{"compound": "C", "space_group": "Fd-3m", "system": "Mg on C's site, charge +1, spin 3/2, about Td symmetry, nucleus: Mg with 12 C at 1.87 to 2.56 Å, part of the defect, 1.87 Å from the atom with the most spin", "method": "HSE", "remark": "the isotropic part lacks core polarization", "principal ²⁵Mg hyperfine value (smallest in size) [MHz]": 14.2, "principal ²⁵Mg hyperfine value (middle in size) [MHz]": 14.2, "principal ²⁵Mg hyperfine value (largest in size) [MHz]": 14.2}
{"compound": "iPr-dad adsorbed on Si-terminated CoSi2(111)", "system": "iPr-dad: 1,4-diisopropyl-1,4-diazabutadiene", "method": "r²SCAN+rVV10//rev-vdW-DF2", "remark": "the same calculation in rev-vdW-DF2 missed its lab check", "adsorption energy (negative if bound) [eV]": -3.06, "formation energy (against CH4(g), NH3(g) and H2(g)) [eV]": 6.34}
{"compound": "amorphous SiO2 with 4.1 OH/nm²", "system": "band of the Si-O stretch of O bonded to Hf and Si (mixed with the symmetric Hf-O stretch of O bonded to Hf and Si; the higher in wavenumber of 2 such; one mode per cell) at the reacting site after the step O-H* + O-HfCl3* → (O)2HfCl2* + HCl (earlier: HfCl4 binds at O-H and loses Cl as HCl), 1.5 nm² cell", "method": "GGA-PBEsol", "remark": "not checked against measurements; one small patch, and a learned potential made the glass; the product may have lower forms; rough, from few k-points", "infrared intensity (per cell, summed over both in-plane directions) [km/mol]": 200}
{"compound": "gaseous BBr3(NCMe)", "system": "NCMe: acetonitrile", "method": "PBE0-D3(BJ)", "dipole moment [D]": 9.35, "HOMO energy [eV]": -7.10, "calculated HOMO-LUMO gap [eV]": 5.45, "zero-point energy [kJ/mol]": 141.6, "standard entropy at 298 K [J/(mol K)]": 414, "harmonic wavenumber of the strongest infrared band [cm-1]": 692}
{"compound": "amorphous InGaZnO4 of low density (5.53 g/cm³)", "method": "r²SCAN", "remark": "a learned potential made the glass", "mean In-O bond length [Å]": 2.172, "mean Ga-O bond length [Å]": 1.875, "mean Zn-O bond length [Å]": 2.007, "mean coordination number of In": 5.40, "mean coordination number of Ga": 4.18, "mean coordination number of Zn": 4.15}
{"compound": "bare monoclinic WO3(001)", "system": "ordered monolayer of the phosphonic acid C12H27O3P (R-PO(OH)2 → RPO3H* + H*, R = dodecyl, H* on a surface anion), 1.84 molecules per nm², 1 per cell", "method": "rev-vdW-DF2", "remark": "this kind of calculation missed its lab check; such changes were mostly too negative; protons moved, so the layer isn't quite the equation's product", "change in work function on coating (the step in the vacuum level, with no band bending) [eV]": -1.12}
{"compound": "isolated neutral As–Kr diatomic system", "system": "lowest electronic state found", "method": "scalar-relativistic r²SCAN", "highest occupied orbital energy (3.5 Å apart) [eV]": -6.10, "highest occupied orbital energy (3.75 Å apart) [eV]": -6.20}
{"compound": "uncovered (110) face of molybdenum", "system": "C atom (bonded to O and Mo; one of 3 alike) of intact adsorbed Mo(CO)6, coverage 0.89 per nm²", "method": "RPBE ΔSCF on r²SCAN+rVV10 geometries", "remark": "its lab check passed, but had no case like this; partly dissociated, with a bond stretched by over 18%", "core-level C 1s binding energy (from the Fermi level, calibrated to one measured line) [eV]": 285.85}